Simulation summary

* trigonal MgZn2As2(01-11) surface in P-3m1, no. 164: r2SCAN surface energy 0.62 J/m²